First-principles data

Q: What does GGA-PBEsol give for AuGaTeSe (I2₁2₁2₁, no. 24) (remark: doubtful: the cell and its end members may not have kept one structure)?
A: The mixing energy relative to AuGaTe₂ and AuGaSe₂ in the I4̄2d structure is 16.20 meV per atom.